Calculated properties

compound; space group; case; method; mean outward shift of the defect site's first shell of neighbours [Å]; largest shift of a host atom [Å]
Ni₅Co₄Mn₃; Amm2; V_Mn× center (next to 6 Co and 6 Ni), 24 atoms/cell; DFT (PBEsol); -0.038; 0.076
KLaFe2O6; P4/mmm; neutral K vacancy, 40-atom cell; DFT (r2SCAN); 0.013; 0.033